At the DD-PBE0 on HSE06 geometries level, a calcium atom occupying a silicon lattice site (Ca_Si) in 4H-carborundum (4H polytype, charge +1, spin 3/2, on the quasi-cubic site of Si, about Cs symmetry, nucleus: C with 4 Si at 1.86 to 1.90 Å, 5.54 Å from the atom with the most spin, mean of 2 alike) (remark: a state with opposed spins is lower; the ground state is unsure) shows an isotropic ¹³C hyperfine coupling constant of 2.94 MHz, a b(¹³C) (where A∥ = a + 2b) of 2.48 MHz and a site spin magnetisation (Voronoi-cell integration) of 0.064 electrons. At the HSE06 ΔSCF on r2SCAN+rVV10 geometries level, a C atom (bonded to 2 H, C and Al; C-C 1.53 Å, C-Al 2.00 Å) of intact adsorbed AlEt3 on β-Si3N4 (0001) with surface densities of 6.0 nm⁻² for OH and 6.0 nm⁻² for NH (coverage = 0.67/nm2) (remark: its lab check passed, but had no case like this; the surface is metastable, as it has a lower form) shows a binding energy E_b of the carbon 1s level with respect to the vacuum level of the surface without adsorbates (calibrated to one measured line) of 288.66 eV. According to HSE06 ΔSCF on r2SCAN+rVV10 geometries, an F atom (bonded to Ga of the surface) of reacted MoF6 (split into F4Mo (on Ga and O) and 2 × F (on Ga)) on clean β-Ga2O3(010) surface (coverage = 0.73/nm2) (remark: its lab check passed, but had no case like this; the surface is metastable, as it has a lower form; other products may be lower) has a binding energy E_b of the fluorine 1s level with respect to the vacuum level of the surface without adsorbates (calibrated to one measured line) of 689.45 eV. At the harmonic transition-state theory on RPBE//rev-vdW-DF2 level, SiH2I2* → SiHI2* + H* on Br-precovered, Si-terminated TaSi2(10-12) (7.9 Br/nm²) (supercell area of 1.53 nm²) (remark: the surface itself rearranges; an adsorbed state may be short-lived; it may split as it lands; the layer has a lower arrangement that the search missed; the layer rearranges into a higher form than its reference, and a lower one may exist; may include a further rebuilding of the surface; the barrier may be far too high, as the top wasn't joined to the reactant; no saddle, as the path falls straight to the products; the reactant is unbound in this method, so this means little) shows a log₁₀ of the forward rate constant k_f (s⁻¹) at 200 °C of -23.6, a log₁₀ of the forward rate constant k_f (s⁻¹) at 300 °C of -17.3 and a log₁₀ of the forward rate constant k_f (s⁻¹) at 400 °C of -12.9. According to HSE06, Al on Y's site next to Ge on Y's site in cubic Y2O3 in Ia-3 (charge 0, spin 1/2, on the Y site with 6 O at a mean 2.28 Å and the Y site with 6 O at a mean 2.28 Å, about C1 symmetry, nucleus: O with 3 Y at 2.16 to 2.23 Å, 2.63 Å from the atom with the most spin) (remark: this charge is never the stable one) has an a_iso(¹⁷O) of -40.6 MHz, an A_dip(¹⁷O) (A∥ = A_iso + 2A_dip) of -9.63 MHz, a ¹⁷O quadrupole coupling constant of -1.90 MHz, a nuclear quadrupole coupling asymmetry η of 0.12, a site spin magnetisation (Voronoi-cell integration) of 0.074 electrons and a s contribution to the site's PAW-sphere spin magnetisation of 0.005 electrons. At the HSE06 on r2SCAN geometries level, an O atom (bonded to 1 In and 3 Zn at 1.89 to 2.28 Å) in amorphous ternary oxide containing indium and zinc in a mole ratio of 1 to 2 (non-defective cell, melt-quench realization 4) (remark: such values missed their lab check; a learned potential made the glass) shows a NQCC C_Q for ¹⁷O of 2.59 MHz. According to HSE06, a manganese atom occupying a germanium lattice site (Mn_Ge) in rutile germanium oxide in P42/mnm, no. 136 (charge 0, spin 3/2, about D2h symmetry, nucleus: Mn with 6 O at 1.88 to 1.91 Å, part of the defect and with the most spin) (remark: not checked against measurements) has a ⁵⁵Mn quadrupole coupling constant C_Q of -13.8 MHz and a nuclear quadrupole coupling asymmetry η of 0.29. At the LDA level, rock salt AlN with Sr on 4.17% of the cation sites and Ge on 4.17% of the cation sites (stress-free, one quasi-random Al44Sr2Ge2N48 cell) (remark: not checked against measurements) shows a unit-cell parameter a of 4.080 Å. At the B3LYP-D4/C-PCM level, the second transition state in the aqueous cleavage of the W-O bond of WO2(OH)-OWO2OH (a cluster model of WO3) by two HF (3 further explicit waters, etchant at 1 mol/L, its parts already together, a path on which the metal first binds the new group; at this point: H transfer) shows a W–O_LG distance (LG: leaving group) of 2.001 Å and a magnitude of the imaginary wavenumber of 86 1/cm. At the HISS level, H-decorated B_Si near the (001) Si–Si3N4 interface (3.8 angstroms inside the silicon from interface 1) (remark: one site in one model; not checked against measurements) shows a BE relative to gas-phase atomic H (E_F − E_V = 0 in Si, positive = favorable binding) of 3.13 eV, a dissociation energy to release a free H atom with the Fermi level at midgap of Si (positive if bound) of 2.43 eV and a dissociation energy to release a free H atom with the Fermi level at the CBM of Si (positive if bound) of 1.73 eV. According to HSE06 ΔSCF on r2SCAN geometries, an amorphous ternary oxide containing indium and zinc in a mole ratio of 2 to 1 (non-defective cell, melt-quench realization 6) (remark: such values missed their lab check; a learned potential made the glass) has a mean O 1s − In 3d core-level binding energy difference minus that of crystalline In2O3 of -0.13 eV and a mean O 1s − Zn 2p core-level binding energy difference minus that of crystalline ZnO of -0.46 eV. According to r2SCAN, a Ga atom (bonded to 4 O; 3.61 Å from the defect) at an O vacancy holding one H (charge -1; as H on metal; the missing O was bonded to 1 In and 3 Zn; nearest metals Zn at 1.7 Å, In at 1.8 Å, Zn at 2.2 Å, Zn at 2.5 Å and Zn at 3.5 Å) in non-crystalline In–Ga–Zn oxide with [In]:[Ga]:[Zn] = 1:1:2 (remark: such values missed their lab check; a learned potential made the glass; it may ionize in a larger cell; metals trap two of the electrons, and in HSE06 such forms are almost never as stable as charge +1) has a ⁷¹Ga quadrupole coupling C_Q (eQV_zz/h) of -16.6 MHz and an asymmetry parameter of the nuclear quadrupole interaction of 0.68. According to HSE06 on r2SCAN geometries, Be-doped BP (F-43m, 3.12% of B sites substituted, 1.3×10²¹ cm⁻³) (neutral dopants in a periodic supercell, undoped r2SCAN lattice parameters, without SOC) (remark: this method missed its lab check) has a m*_h,opt of 0.419 mₑ and an unscreened free-carrier plasma energy of 2.10 eV. At the r2SCAN+rVV10 level, a zero-bias MIM junction of FE Hf0.5Zr0.5O2(001) (Pca2_1) with Mo(110) on both sides (8 cation planes thick, ordered alloy, bcc Mo strained to fit the film, abrupt single-domain model, polarization counted from cubic fluorite, polarized from bottom to top, with one O vacancy between cation planes 7 and 8 from the bottom, on a site that is threefold in the bulk, one per 79 Å², neutral cell, planes counted from the interface that the polarization points away from) (remark: not checked against measurements) shows a defect-induced Δ(E_band − E_F) in cation plane 1 of -0.01 eV, a defect-induced Δ(E_band − E_F) in cation plane 2 of -0.03 eV, a defect-induced Δ(E_band − E_F) in cation plane 3 of -0.03 eV, a defect-induced Δ(E_band − E_F) in cation plane 4 of -0.04 eV, a defect-induced Δ(E_band − E_F) in cation plane 5 of -0.05 eV and a defect-induced Δ(E_band − E_F) in cation plane 6 of -0.06 eV. At the B3LYP-D4/C-PCM level, the first transition state in the aqueous cleavage of the Si-O bond of Si(OH)3-OH by water (helped by HF) (3 further explicit waters, etchant at 1 mol/L, associative path; at this point: Si-O forms) shows a Si–O_LG distance (LG: leaving group) of 1.696 Å, a magnitude of the imaginary wavenumber of 152 1/cm, a Si-O distance (forming bond) of 2.244 Å and an angle of the bond being formed to the leaving-group bond of 178 degrees. At the RPBE ΔSCF on r2SCAN+rVV10 geometries level, a B atom (bonded to 4 H, and to 3 Ru of the surface) of intact adsorbed BH3 on Ru(0001) surface with a monolayer of hydrogen adsorbed at fcc hollow sites (coverage = 0.99/nm2) (remark: its lab check passed, but had no case like this; a bond of the surface opens) shows a B 1s core-level binding energy (CLBE, Fermi-level reference, aligned to one measured peak) of 189.49 eV.